Within r²SCAN, Ca3Rh2As4 (C2/m) is found to have a reflectance (450 nm) of 46 %, a reflectance (550 nm) of 50 %, a reflectance (633 nm) of 51 % and a reflectance (650 nm) of 51 %. Within r²SCAN, La10Ga3Bi3 (P-62m) is found to have a reflectance (450 nm) of 43 %, a reflectance (550 nm) of 46 %, a reflectance (633 nm) of 50 % and a reflectance (650 nm) of 51 %. CrNi5 (Cmmm) was studied in r²SCAN, where its reflectance (450 nm) equals 63 %, its reflectance (550 nm) equals 66 %, its reflectance (633 nm) equals 67 % and its reflectance (650 nm) equals 68 %. Within r²SCAN, Co2NiGa8 (Cmmm) is found to have a reflectance (450 nm) of 49 %, a reflectance (550 nm) of 45 %, a reflectance (633 nm) of 49 % and a reflectance (650 nm) of 50 %. ErAlGe (Cmcm) was studied in r²SCAN, where its reflectance (450 nm) equals 53 %, its reflectance (550 nm) equals 51 %, its reflectance (633 nm) equals 56 % and its reflectance (650 nm) equals 56 %. Within r²SCAN, RhAu2Zn5 (I4/mmm) is found to have a reflectance (450 nm) of 49 %, a reflectance (550 nm) of 56 %, a reflectance (633 nm) of 63 % and a reflectance (650 nm) of 65 %. YZn5Ga2 (Immm) was studied in r²SCAN, where its reflectance (450 nm) equals 61 %, its reflectance (550 nm) equals 59 %, its reflectance (633 nm) equals 59 % and its reflectance (650 nm) equals 59 %. Within r²SCAN, HfPd9Ga2 (P4/mmm) is found to have a reflectance (450 nm) of 65 %, a reflectance (550 nm) of 61 %, a reflectance (633 nm) of 58 % and a reflectance (650 nm) of 57 %. Zr4Ru5Al (P4/mmm) was studied in r²SCAN, where its reflectance (450 nm) equals 51 %, its reflectance (550 nm) equals 49 %, its reflectance (633 nm) equals 49 % and its reflectance (650 nm) equals 50 %. Within r²SCAN, Ca4RuIr2 (C2/m) is found to have a reflectance (450 nm) of 48 %, a reflectance (550 nm) of 46 %, a reflectance (633 nm) of 44 % and a reflectance (650 nm) of 44 %. HfTi5C4 (C2/m) was studied in r²SCAN, where its reflectance (450 nm) equals 43 %, its reflectance (550 nm) equals 44 %, its reflectance (633 nm) equals 45 % and its reflectance (650 nm) equals 45 %. BaRu4Si4 (P42/n) was studied in r²SCAN, where its reflectance (450 nm) equals 42 %, its reflectance (550 nm) equals 46 %, its reflectance (633 nm) equals 46 % and its reflectance (650 nm) equals 45 %. Within r²SCAN, LaAgGaAl2 (Imm2) is found to have a reflectance (450 nm) of 57 %, a reflectance (550 nm) of 55 %, a reflectance (633 nm) of 54 % and a reflectance (650 nm) of 54 %. Within r²SCAN, TaNb2Ru (P4/mmm) is found to have a reflectance (450 nm) of 56 %, a reflectance (550 nm) of 58 %, a reflectance (633 nm) of 60 % and a reflectance (650 nm) of 61 %. Cu2S (Imm2) was studied in r²SCAN, where its reflectance (450 nm) equals 39 %, its reflectance (550 nm) equals 34 %, its reflectance (633 nm) equals 31 % and its reflectance (650 nm) equals 31 %. Sr2IrSnN (P4/mmm) was studied in r²SCAN, where its reflectance (450 nm) equals 40 %, its reflectance (550 nm) equals 45 %, its reflectance (633 nm) equals 66 % and its reflectance (650 nm) equals 68 %. MgIrAuZn (Pmmm) was studied in r²SCAN, where its reflectance (450 nm) equals 47 %, its reflectance (550 nm) equals 55 %, its reflectance (633 nm) equals 56 % and its reflectance (650 nm) equals 56 %. LaAg3Ga2 (Cmmm) was studied in r²SCAN, where its reflectance (450 nm) equals 53 %, its reflectance (550 nm) equals 60 %, its reflectance (633 nm) equals 59 % and its reflectance (650 nm) equals 60 %. Sr3Ir2Sn4 (C2/m) was studied in r²SCAN, where its reflectance (450 nm) equals 42 %, its reflectance (550 nm) equals 43 %, its reflectance (633 nm) equals 46 % and its reflectance (650 nm) equals 46 %. Within r2SCAN+rVV10, Sc2Po3 (C2/m) is found to have a reflectance (450 nm) of 38 %, a reflectance (550 nm) of 41 %, a reflectance (633 nm) of 47 % and a reflectance (650 nm) of 48 %. Within r²SCAN, CaPd2Al9 (I41/amd) is found to have a reflectance (450 nm) of 67 %, a reflectance (550 nm) of 68 %, a reflectance (633 nm) of 70 % and a reflectance (650 nm) of 70 %. HfTa5Mo6 (Immm) was studied in r²SCAN, where its reflectance (450 nm) equals 47 %, its reflectance (550 nm) equals 49 %, its reflectance (633 nm) equals 52 % and its reflectance (650 nm) equals 54 %. Within r²SCAN, Ba2ScPd4Sb3 (P-4m2) is found to have a reflectance (450 nm) of 36 %, a reflectance (550 nm) of 41 %, a reflectance (633 nm) of 45 % and a reflectance (650 nm) of 47 %. Within r²SCAN, Pd2PtAg9 (P4/mmm) is found to have a reflectance (450 nm) of 47 %, a reflectance (550 nm) of 60 %, a reflectance (633 nm) of 66 % and a reflectance (650 nm) of 67 %. Within r²SCAN, Sr2YAu4Ga3 (P-4m2) is found to have a reflectance (450 nm) of 61 %, a reflectance (550 nm) of 63 %, a reflectance (633 nm) of 63 % and a reflectance (650 nm) of 64 %. Within r²SCAN, Pt4Ge2Bi3 (C2/m) is found to have a reflectance (450 nm) of 58 %, a reflectance (550 nm) of 60 %, a reflectance (633 nm) of 61 % and a reflectance (650 nm) of 61 %. AgSb4 (P21/c) was studied in r2SCAN+rVV10, where its reflectance (450 nm) equals 51 %, its reflectance (550 nm) equals 51 %, its reflectance (633 nm) equals 49 % and its reflectance (650 nm) equals 49 %. Ca8PtSn2 (C2/m) was studied in r²SCAN, where its reflectance (450 nm) equals 47 %, its reflectance (550 nm) equals 49 %, its reflectance (633 nm) equals 50 % and its reflectance (650 nm) equals 50 %. BaCa2Mg2Ga2 (R-3m) was studied in r²SCAN, where its reflectance (450 nm) equals 47 %, its reflectance (550 nm) equals 53 %, its reflectance (633 nm) equals 51 % and its reflectance (650 nm) equals 51 %. Sr2MgPd4Bi3 (P-4m2) was studied in r2SCAN+rVV10, where its reflectance (450 nm) equals 32 %, its reflectance (550 nm) equals 52 %, its reflectance (633 nm) equals 56 % and its reflectance (650 nm) equals 57 %. Within r²SCAN, MgNi3Si2 (P63/mmc) is found to have a reflectance (450 nm) of 48 %, a reflectance (550 nm) of 50 %, a reflectance (633 nm) of 55 % and a reflectance (650 nm) of 56 %. Within r²SCAN, Cu2PdSi (Cmcm) is found to have a reflectance (450 nm) of 52 %, a reflectance (550 nm) of 60 %, a reflectance (633 nm) of 66 % and a reflectance (650 nm) of 66 %.